Formula  Symmetry  Case  Theory  Result
Pt4Ru4Mo4W3Ta  Immm  -  r²SCAN  near-Fermi-level density of states (DOS, window half-width ≈ 0.4 eV) 0.587 states/eV per atom; enthalpy of mixing ΔH_mix from the Pmmm end members WMoRuPt and TaMoRuPt -4.186 meV atom⁻¹
SnGe11  R3  Si_Sn defect, sublattice concentration 1/4  GFN1-xTB (tight binding)  near-Fermi-level density of states (DOS, window half-width ≈ 0.4 eV) 0.096 states/eV per atom
ZnNi12Cr3  P4/mmm  -  r²SCAN  near-Fermi-level density of states (DOS, window half-width ≈ 0.4 eV) 1.104 states/eV per atom; electron spin polarization in an energy window around EF 29.57 %; maximum spin magnetic moment on a single atom 2.742 μ_B
dihafnium sulfide  P63/mmc  -  r²SCAN+rVV10  near-Fermi-level density of states (DOS, window half-width ≈ 0.4 eV) 0.429 states/eV per atom
Al2IrV  Fm-3m  -  MS1  near-Fermi-level density of states (DOS, window half-width ≈ 0.4 eV) 0.450 states/eV per atom; electron spin polarization in an energy window around EF 45.67 %; maximum spin magnetic moment on a single atom 2.342 μ_B
PdTa  P4/nmm  Bi_Ta defect, sublattice concentration 1/16  PBEsol  near-Fermi-level density of states (DOS, window half-width ≈ 0.4 eV) 0.535 states/eV per atom
RhScLaSi2  I-4m2  -  HSE06  near-Fermi-level density of states (DOS, window half-width ≈ 0.4 eV) 0.336 states/eV per atom
CaLa2CSn  P2/m  Ga_Sn defect, sublattice concentration 1/6  r²SCAN+SOC  near-Fermi-level density of states (DOS, window half-width ≈ 0.4 eV) 0.448 states/eV per atom
Rh8Y3Mg  Cm  Rh_Y^0 defect (next to 3 Mg, 12 Rh and 1 Y), 36-atom simulation cell  r²SCAN+SOC  near-Fermi-level density of states (DOS, window half-width ≈ 0.4 eV) 0.836 states/eV per atom
Au3Pd4Y  Pmma  Cd_Pd defect (site 1 of 2), sublattice concentration 1/16  r²SCAN  near-Fermi-level density of states (DOS, window half-width ≈ 0.4 eV) 0.312 states/eV per atom
Ni3CuS8  R-3  neutral S vacancy (next to 1 Cu, 2 Ni and 1 S), 24-atom cell  PBEsol  near-Fermi-level density of states (DOS, window half-width ≈ 0.4 eV) 0.631 states/eV per atom; electron spin polarization in an energy window around EF -1.79 %; net magnetic moment of the simulation cell (spin only) 0.705 μ_B; maximum spin magnetic moment on a single atom 0.377 μ_B
In3S4  I41/amd  Ru_In defect (6-fold site), sublattice concentration 1/12  PBEsol  near-Fermi-level density of states (DOS, window half-width ≈ 0.4 eV) 0.151 states/eV per atom
ZnLaSi  P63/mmc  In_Zn defect, sublattice concentration 1/12  r²SCAN  near-Fermi-level density of states (DOS, window half-width ≈ 0.4 eV) 0.531 states/eV per atom
FeRu4Hf3  P4/mmm  Hf_Ru^0 defect (9-fold site), 32-atom simulation cell  OFR2  near-Fermi-level density of states (DOS, window half-width ≈ 0.4 eV) 0.424 states/eV per atom; electron spin polarization in an energy window around EF -8.75 %; net magnetic moment of the simulation cell (spin only) 14 μ_B; maximum spin magnetic moment on a single atom 2.904 μ_B
Ga2Pt3Mg2  R-3m  -  r²SCAN  near-Fermi-level density of states (DOS, window half-width ≈ 0.4 eV) 0.223 states/eV per atom
Mo3YLiO8  P3m1  -  PBEsol  near-Fermi-level density of states (DOS, window half-width ≈ 0.4 eV) 0.008 states/eV per atom
Mo2ZrSe4Te2  -  V_Te^0 defect (next to 1 Mo and 2 Zr) in a sheet, 27-atom simulation cell  HSE06  near-Fermi-level density of states (DOS, window half-width ≈ 0.4 eV) 0.278 states/eV per atom
Ga2S2Te  -  two-dimensional crystal  SOGGA  near-Fermi-level density of states (DOS, window half-width ≈ 0.4 eV) 0.268 states/eV per atom
NbHf4C4  I4/m  -  optPBE-vdW  near-Fermi-level density of states (DOS, window half-width ≈ 0.4 eV) 0.396 states/eV per atom
face-centered cubic iridium  -  -  MS1  near-Fermi-level density of states (DOS, window half-width ≈ 0.4 eV) 0.867 states/eV per atom
ZrYGe  I4/mmm  -  GAM  near-Fermi-level density of states (DOS, window half-width ≈ 0.4 eV) 1.055 states/eV per atom
AgSrSi  P63/mmc  V_Ag^0 defect, 24-atom simulation cell  r²SCAN+rVV10+SOC  near-Fermi-level density of states (DOS, window half-width ≈ 0.4 eV) 0.726 states/eV per atom
V5Al3  C2/m  Nb substituting for V (next to 4 Al and 8 V), 1 in 20  r²SCAN+SOC  near-Fermi-level density of states (DOS, window half-width ≈ 0.4 eV) 0.795 states/eV per atom
W3Si4  I4/mmm  Zn_Si defect (10-fold site), 2.78% Zn-doped  rev-vdW-DF2  near-Fermi-level density of states (DOS, window half-width ≈ 0.4 eV) 0.239 states/eV per atom